DFT results

## YAu2 in I4/mmm
TASK results
remark: not checked against measurements
(ρ₀λ)_a, constant mean free path: 17.0 ×10⁻¹⁶ Ω m²
(ρ₀λ)_c, constant mean free path: 13.0 ×10⁻¹⁶ Ω m²
direction-averaged ρ₀λ product (constant mean free path approximation): 15.4 ×10⁻¹⁶ Ω m²

## N(CH3)3 adsorbed on Co(0001)
rev-vdW-DF2 results
shortest adsorbate-to-substrate N–Co bond distance: 2.21 Å
r(C–N) within the adsorbate: 1.48 Å

## clean (110) facet of W, reaction Hf(NMe2)4 → Hf(NMe2)3* + NMe2* (Hf(NMe2)4 = tetrakis(dimethylamido)hafnium), 1.13 nm² cell
rev-vdW-DF2//r²SCAN+rVV10 results
remark: not checked against measurements
reaction energy before product desorption, relative to the separated reactants: -3.63 eV

## bare Cu(111), reaction [C4H4N]* + Hf(NMe2)4 → NMe2* + [C4H4N]Hf(NMe2)3* (Hf(NMe2)4 = tetrakis(dimethylamido)hafnium) at a full inhibitor layer of pyrrole (bound by pyrrole → C4H4N* + ½ H2; 4.0 per nm²), 1.48 nm² cell, gas at 10 Pa
transition-state theory on optB88-vdW//r²SCAN+rVV10 results
remark: not checked against measurements; with estimated vibrations
common logarithm of the forward reaction rate coefficient (per second, from the adsorbed state) at 250 °C: -7.2

## layered hexagonal (held flat) AlN with Gd on 16.7% of the cation sites, clamped to the wurtzite phase's (0001) plane at 0% biaxial strain, one quasi-random Al40Gd8N48 cell
LDA results
remark: the same calculation in HSE06 missed its lab check; 4f levels left out
computed band-gap energy (counting any defect levels): 1.89 eV

## amorphous In-Ga-Zn oxide (In:Ga:Zn = 1:3:6), O atom (bonded to 4 Zn; 3.40 Å from the defect) at interstitial H (charge -1; as H on metal; nearest metals Zn at 1.7 Å, In at 1.8 Å, In at 2.7 Å, Zn at 3.3 Å and In at 3.4 Å)
r2SCAN results
remark: not checked against measurements; a learned potential made the glass; usually not the lowest form at this charge; without the cell's charged background, about 0.2 eV higher per unit of positive charge; with the core hole its sign may differ
ΔE_B(O 1s, initial state) with respect to the pristine-film O average: 0.30 eV
initial-state oxygen 1s core-electron binding energy minus that of the same atom without the defect: 0.26 eV

## peroxide O-O bond arising from self-trapping of holes (net charge +2) in InGaZnO4 glass cooled at 270 K ps⁻¹, on atoms within a few Å of an O site at the top of the valence band, originally bonded to Ga at 1.86 Å, Zn at 1.93 Å, In at 2.09 Å, Fermi level at the conduction band minimum, against the perfect film
DD-PBE0 results
remark: a learned potential made the glass; not checked against measurements, and a related check on crystals missed; one site in one model
ΔE_f (charge +2): 4.51 eV

## clean monoclinic ZrO2(-111) slab, Cl atom (bonded to Hf) of intact adsorbed HfCl4, coverage 0.75 per nm²
r²SCAN ΔSCF on r²SCAN+rVV10 geometries results
remark: not checked against measurements; partly dissociated, with a bond stretched by over 18%
chemical shift ΔE_b of the chlorine 2p3/2 binding energy relative to chlorine bonded to hafnium in HfCl4 vapour: -2.53 eV
initial-state component of the Cl 2p3/2 binding energy shift with respect to Cl bound to Hf in gaseous HfCl4: -1.43 eV
screening contribution to the Cl 2p3/2 binding energy shift with respect to Cl bound to Hf in gaseous HfCl4: -1.10 eV

## gas-phase reaction [AlFCl2]2 → 2 AlFCl2
a collision-limit estimate on PBE0-D3(BJ) results
remark: not checked against measurements
log10 of an upper bound on the high-pressure rate constant in s⁻¹ at 200 °C: -0.9
log10 of an upper bound on the high-pressure rate constant in s⁻¹ at 300 °C: 2.7
log10 of an upper bound on the high-pressure rate constant in s⁻¹ at 400 °C: 5.3

## first activated complex in the rupture of the Si–N linkage of Si(OH)3-N(SiH3)2 (cluster representing silicon nitride) by H2O with the participation of H3PO4 in the aqueous phase, 3 further explicit waters, etchant at 1 mol/L, associative path; at this point: Si-O forms
ωB97M-V/SMD//B3LYP-D4 results
Si(central)–N(leaving) Wiberg index: 0.52
intrinsic atomic orbital (IAO) charge on the Si center: 1.88 e
IAO atomic charge on the departing N atom: -1.10 e
Wiberg bond index (WBI) for the incipient Si–O bond: 0.08

## Si(111), with one H on each top Si atom, reaction Si-H* + MgCp2 → Si-Mg(C5H5)* + CpH (ligand exchange on a hydrogen-ended surface), 1.15 nm² cell
r²SCAN+rVV10 results
remark: its k-points omit Γ, so the gap may be too wide
energy of the slab's highest occupied state with respect to vacuum prior to reaction: -5.05 eV
vacuum-referenced LUMO level of the slab prior to the reaction: -3.62 eV
top of the slab's occupied states referenced to vacuum after the step once any gaseous product has left: -4.73 eV

## aqueous [Ni(H2PO4)(H2O)5]⁺, octahedral, triplet, ligand bound by 1 phosphoryl O, protonated at phosphoryl O ×2; ligand, in any protonation state: phosphate
B3LYP-D4/C-PCM with no outer waters results
maximum harmonic frequency ω_max: 3824 cm⁻¹

## the gas-phase dissociation MoF5(OH) → MoF5 + OH
ωB97M-V//ωB97X-D3(BJ) results
remark: not checked against measurements
bond dissociation energy D_0: 2.65 eV

## amorphous Al2O3 with 7.2 OH per nm², I atom (in a molecule with no bond to the surface; accepting 2 H bonds from O) of intact adsorbed SiH2I2, coverage 0.90 per nm²
PBEsol ΔSCF on r²SCAN+rVV10 geometries results
remark: not checked against measurements; one small patch, and a learned potential made the glass; the surface is metastable, as it has a lower form; partly dissociated, with a bond stretched by over 18%; a bond of the surface opens
chemical shift ΔE_b of the iodine 3d5/2 binding energy relative to iodine bonded to silicon in SiH2I2 vapour: -2.88 eV

## amorphous SiO2 with 4.1 OH per nm², reaction O-H* + SiH(NMe2)3 → O-SiH(NMe2)2* + HNMe2 (SiH(NMe2)3 = tris(dimethylamino)silane) at a full inhibitor layer of (dimethylamino)trimethylsilane (bound by SiMe3(NMe2) + H* → SiC3H9* + C2H7N; 2.8 per nm²), less one molecule per cell,, 1.45 nm² cell
HSE06-D3(BJ)//r²SCAN+rVV10 results
remark: not checked against measurements; one patch of a glass that a learned potential made; the by-product is still bonded; the slab has a lower form
reaction energy from separated reactants to an intermediate with the byproduct still bound: 0.02 eV

## adlayer of Cp on Si-terminated TiSi(210) (axes b < c < a), 0.97 nm² cell
RPBE//rev-vdW-DF2 results
remark: not checked against measurements
average formation energy per adsorbed species at 1.0 per square nanometre, relative to CH4 and H2 in the gas phase: 6.11 eV

## gas-phase dissociation c-C4F7⁺ → c-C4F6 + F⁺, parent molecule: heptafluorocyclobutyl radical
ωB97M-V//ωB97X-D3(BJ) results
remark: not checked against measurements
dissociation energy at 0 K: 9.66 eV

## gaseous AsI⁺, doublet, cation of: arsenic monoiodide
ωB97X-D3(BJ) results
arsenic–iodine distance: 2.341 Å

## amorphous Si3N4 with 4.3 NH2 and 4.3 NH per nm² versus amorphous SiO2 with 4.1 OH per nm², initial uptake of HfCl4 after the inhibitor (dimethylamino)trimethylsilane (100 Pa; a full layer wherever it stays), precursor at 10 Pa
transition-state theory on r²SCAN+rVV10 (no better than guessing on published processes) results
remark: this method missed its lab check on sticking probabilities; first steps on ideal surfaces, not a film's selectivity; one patch of a glass that a learned potential made; the slab has a lower form; this approach missed its lab check on selectivity; uptake on Si3N4 may be too high; uptake on SiO2 may be too high
log10 of the ratio of the uptake rate on Si3N4 to that on SiO2 at 150 °C: 13.7
log10 of the ratio of the uptake rate on Si3N4 to that on SiO2 at 250 °C: 12.0

## hydroxylated bixbyite Y2O3(111), with 3.1 bridging OH per nm², surface O atom (bonded to H and 3 Y; 0.1 Å below the surface's top heavy atom; one of 3 alike)
HSE06 ΔSCF on r²SCAN+rVV10 geometries results
remark: its lab check passed, but had no case like this
O 1s core-electron binding energy (CEBE) relative to vacuum after calibration to a single measured line: 535.93 eV
O 1s relative binding energy (substrate line set to zero): 3.12 eV

## (2×1)-reconstructed Si0.5Ge0.5(100) with each dimer atom capped by a single H, surface Si atom (bonded to H, Si and Ge, and to Si of the adsorbate; 0.1 Å above the adsorbate-free surface's top heavy atom) beside reacted SiH2 (inserted into a surface Ge-Si bond), coverage 0.82 per nm²
HSE06 ΔSCF on r²SCAN+rVV10 geometries results
remark: its lab check passed, but had no case like this; one random arrangement of the alloy; other products may be lower
Si 2p3/2 binding energy (referenced to the vacuum level of the adsorbate-free surface, calibrated to one measured line): 104.18 eV
Si 2p3/2 relative binding energy (substrate line set to zero): 0.18 eV

## gas-phase dissociation V(OMe)2 → V(OMe) + OCH3
ωB97M-V//ωB97X-D3(BJ) results
remark: not checked against measurements; unsure, as CCSD(T) disagrees
bond dissociation energy D_0: 4.72 eV

## beta-trisilicon tetranitride, missing nitrogen atom next to magnesium at the silicon position, charge -1, on the N site with 3 Si at 1.73 Å, atom: N with 2 Si at 1.65 to 1.66 Å and 1 Mg at 1.94 Å, 1.9 Å from the defect
r2SCAN results
remark: the vacancy's electrons may be shared out unevenly
ground-state q_Bader(N): -2.29 e
change in N Bader charge relative to the perfect crystal: 0.02 e

## gaseous VOF, name: fluorooxovanadium
ωB97X-D3(BJ) results
vanadium–oxygen distance: 1.583 Å
vanadium–fluorine distance: 1.835 Å
F-V-O bond angle: 150 deg

## CHC(O)O adsorbed on Ru(10-15)
r²SCAN+rVV10//rev-vdW-DF2 results
remark: the same calculation in rev-vdW-DF2 missed its lab check
formation energy relative to CH4(g), H2O(g) and H2(g): 1.82 eV

## bare Mo(110) surface relative to amorphous Ta2O5 with 4.7 OH nm⁻², initial uptake of MoO2Cl2 after the inhibitor aniline (100 Pa; a full layer wherever it stays), precursor at 10 Pa
transition-state theory on rev-vdW-DF2//r²SCAN+rVV10 (no better than guessing on published processes) results
remark: this method missed its lab check on sticking probabilities; first steps on ideal surfaces, not a film's selectivity; one patch of a glass that a learned potential made; the limits are for a further step that takes 1 s or no time; the slab has a lower form; this approach missed its lab check on selectivity; uptake on Mo(110) may be too high
lower bound on log10 of the ratio of uptake rates, Mo(110) to Ta2O5, at 250 °C: 5.2
lower bound on log10 of the ratio of uptake rates, Mo(110) to Ta2O5, at 400 °C: 4.1
lower bound on log10 of the ratio of uptake rates, Mo(110) to Ta2O5, at 550 °C: 3.5
upper bound of log_10(r_Mo(110)/r_Ta2O5), r = uptake rate, at 250 °C: 22.2
upper bound of log_10(r_Mo(110)/r_Ta2O5), r = uptake rate, at 400 °C: 20.3
upper bound of log_10(r_Mo(110)/r_Ta2O5), r = uptake rate, at 550 °C: 19.2

## amorphous organosilicate dielectric (SiCOH) with a CH2 bridge fraction of 0.25 (model composition Si32C16O48H32), one NH3 molecule, at one cell's lowest site, centred 2.53 Å from the nearest atom of the undisturbed glass, closest contact H to O 2.44 Å
r²SCAN on r²SCAN+rVV10 geometries results
remark: not checked against measurements; the glass is a bond-switching model
binding energy of the dissolved species in the host (free gas as zero, negative if bound): -0.31 eV

## In-doped 4H-SiC (P6₃mc, 1.3×10²¹ cm⁻³, 2.78% of Si sites substituted), periodic array of neutral dopants, site beside 4 C (hexagonal), at the undoped r2SCAN lattice, site symmetry 3m, no spin-orbit coupling
TASK on r²SCAN geometries results
remark: not checked against measurements; another form is close in energy, and other methods may prefer it; its carriers are neither clearly free nor bound
ΔE on doping of the lowest split CBM level (minority spin): 0.063 eV
spectral weight carried by the lowest level split from the bottom of the conduction band, for minority spin: 86 %
doping-induced shift of the second-lowest level of the split conduction band edge (minority spin): 0.343 eV
share of the conduction-band-edge spectral weight in its second-lowest split component (minority spin): 10 %

## amorphous 2:1:1 indium-gallium-zinc oxide, In atom (bonded to 6 O; to 5 O without the defect; 3.82 Å from the defect) at an O vacancy holding one H (charge -1; as H on metal; the missing O was bonded to 1 In, 1 Ga and 1 Zn; nearest metals Zn at 1.9 Å, In at 2.2 Å, Ga at 2.4 Å, Ga at 3.0 Å and Ga at 3.4 Å)
r2SCAN results
remark: not checked against measurements; a learned potential made the glass; metals trap two of the electrons, and in HSE06 such forms are almost never as stable as charge +1; includes a lasting rearrangement of the glass; without the cell's charged background, about 0.2 eV higher per unit of positive charge; with the core hole its sign may differ
ΔE_B(In 1s, initial state) with respect to the pristine-film In average: 0.43 eV
initial-state indium 1s core-electron binding energy minus that of the same atom without the defect: 0.25 eV

## wz-AlN with a cation-site B concentration of 16.7%, stress-free, one quasi-random Al40B8N48 cell, uniform polarization reversal through the layered hexagonal structure
r2SCAN results
remark: the same calculation in r2SCAN+rVV10 missed its lab check; real films switch at far lower fields
intrinsic E_c from the steepest slope of the path (forward): 33.4 MV/cm
intrinsic E_c from the steepest slope of the path (backward): 30.6 MV/cm

## ZnEt2 adsorbed on amorphous HfO2 with 6.7 OH per nm², coverage 0.84 per nm², intact
r²SCAN+rVV10 results
remark: one small patch, and a learned potential made the glass
distortion energy of the surface on adsorption: 0.23 eV
molecular deformation energy on adsorption: 0.16 eV
interaction term of the adsorption energy, with adsorbate and surface in their deformed geometries: -1.46 eV
nonlocal vdW term of the adsorption energy: -0.56 eV

## *HCO → *CO + *H on the Al/Ni-terminated NiAl(110) facet
optB88-vdW//rev-vdW-DF2 results
remark: the same calculation in rev-vdW-DF2 missed its lab check
E_a from the adsorbed reactant: 0.87 eV